Mg-Cd compound MgCd₅ (P6̄2m, hexagonal); SevenNet-l3i5 (machine-learned potential); ΔE_f 0.0 eV/atom
Rh-Ni-Al compound Rh₂NiAl₃ (P4/mmm, tetragonal); r2SCAN; V/N 13 Å^3/atom
lithium bismuth antimonide (Li₆BiSb) (P4/mmm, tetragonal), 1 + 1 superlattice; PBEsol; volumetric mass density 4.365 g/cm³; average distance from each atom to its closest neighbor 2.836 Å; a-axis lattice constant 4.647 Å; c 6.560 Å; average bond length from Sb to its 8 closest atoms 2.827 Å; average bond length from Bi to its 8 closest atoms 2.861 Å
titanium iridium phosphide (TiIrP) (F4̄3m, cubic); LDA; calculated energy gap 0.9 eV
As1 Ca2 O7 V1 (Cm, monoclinic), +0.5% uniaxial strain along [100]; r2SCAN; ε(0) 8
Br6 Ge2 Sr1 (C2/m, monoclinic); SCAN+rVV10; calculated energy gap 2.7 eV
3C-SiC (F4̄3m, cubic), +1% biaxial strain in the (110) plane; PBEsol; wavenumber of the lowest-lying optical phonon at the Brillouin zone centre (negative if imaginary) 763.2 cm^-1
rubidium indium oxide (RbInO₂) (R3̄m, rhombohedral), +3% uniaxial strain along [0001]; HSE06; calculated energy gap 3.5 eV
Hf-Fe compound HfFe₅ (F4̄3m, cubic), +3.6% uniaxial strain along [110]; r2SCAN; wavenumber of the lowest-lying optical phonon at the Brillouin zone centre (negative if imaginary) 145.8 cm^-1
Ta-Cr-Fe compound Ta₂CrFe (Fm3̄m, cubic); PBEsol; V/N 14 Å^3/atom
S6 Te2 Zr1 (C2/m, monoclinic), -2% biaxial strain in the (001) plane; PET-OMat-S+D3(BJ) (machine-learned potential); V/N 23 Å^3/atom
Cd3 Hg1 S1 Te3 (R3m, rhombohedral); PBEsol (remark: doubtful); κ_L along the c axis at 300 K 1.205 W/m-K
C1 O8 Si3 (P1, triclinic); DD-PBE0; calculated energy gap 10.9 eV
barium titanium sulfide (Ba₃Ti₂S₇) (I4/mmm, tetragonal); PET-OMat-S (machine-learned potential) (remark: without LO-TO splitting); highest optical phonon frequency at Γ 315 cm^-1
titanium germanide (Ti₅Ge) (Cmmm, orthorhombic); LDA (remark: doubtful: it includes the strain energy of another functional's geometry); ΔE_f -0.3 eV/atom
F1 H2 K3 (Immm, orthorhombic), at 1.5 GPa; r2SCAN; V/N 20 Å^3/atom
La-Mg-Ga-Al compound LaMgGa₂Al (I4̄m2, tetragonal); PBEsol (remark: without LO-TO splitting); highest optical phonon frequency at Γ 283 cm^-1
Cu1 Ge1 P1 S1 (R3m, rhombohedral), +2.25% shear strain between [1-100] and [11-20]; HSE06 (remark: doubtful); calculated energy gap 0.5 eV
copper zinc arsenide (CuZnAs) (P6₃mc, hexagonal), +0.8% biaxial strain in the (11-20) plane; r2SCAN; electronic density of states near the Fermi level (within about 0.2 eV) 0.055 states/eV per atom; strain energy 0.821 meV/atom; average in-plane stress (tensile positive) 0.933 GPa
Mg3CdTe4 (P-43m), -1.5% uniaxial strain along [111]; WC; strain energy 1.052 meV/atom; uniaxial stress (+ tensile, − compressive) -0.648 GPa
vanadium mercury bromide (VHgBr₄) (C2/m, monoclinic); r2SCAN+D3(BJ) (remark: not the ground state); ΔE_f -1.1 eV/atom
barium gold indium oxide (Ba₂AuInO₄) (P4/mmm, tetragonal); r2SCAN (remark: doubtful); hole conductivity effective mass (directional harmonic mean) 0.858 mₑ
Ba2 Ge1 Se4 (Ama2, orthorhombic), -2.4% biaxial strain in the (001) plane; HISS; calculated energy gap 3.0 eV
CsNaK4I6 (C2/m); rev-vdW-DF2 (remark: doubtful: it includes the strain energy of another functional's geometry); ΔE_f -1.7 eV/atom
scandium niobium oxide (ScNbO₄) (Cmc2₁, orthorhombic); r2SCAN; volumetric mass density 4.408 g/cm³; average distance from each atom to its closest neighbor 1.933 Å; a-axis lattice constant 3.689 Å; b 15.84 Å; c 5.205 Å; avg. NN distance at the Sc site (9 neighbors) 2.490 Å
P3 Sc4 Se1 (I4/mmm, tetragonal); SevenNet-0 (machine-learned potential); V/N 19 Å^3/atom
Na2CaSnSTe3 (Cm), +1% biaxial strain in the (100) plane; rSCAN; calculated direct band gap 1.434 eV
La-Pd-Al compound LaPd₂Al (R3̄m, rhombohedral); SCAN+rVV10; V/N 20 Å^3/atom
MgZn3S3Te (Pmn21); r2SCAN; V/N 22 Å^3/atom
calcium aluminum telluride (Ca₃Al₂Te₆) (R3, rhombohedral); r2SCAN; a-axis lattice constant 8.666 Å; c 19.49 Å; volumetric mass density 3.693 g/cm³; average distance from each atom to its closest neighbor 2.741 Å
alpha-Ti (P6₃/mmc, hexagonal); PBEsol+DMFT; maximum PM-phase persistent d-shell moment 0.136 μB; max. instantaneous d moment 1.679 μB; m*/m_band 1.213
Au-In compound Au₂In (I4/mmm, tetragonal); r2SCAN; electronic density of states near the Fermi level (within about 0.2 eV) 0.311 states/eV per atom; average Fermi velocity 12.01 10⁵ m/s; modulus of rigidity (Hill average) 12.94 GPa; Young's modulus (Voigt–Reuss–Hill average) 37.21 GPa; elastic constant C11 101.4 GPa; elastic constant C12 80.27 GPa